## V_O in low-density a-InGaZnO4 (5.53 g/cm³), EF at CBM, ½O2 as reference state, 168-atom structure no. 4
HSE results
remark: a learned potential made the glass; not checked against measurements
formation energy at the most stable site (charge 0): 2.22 eV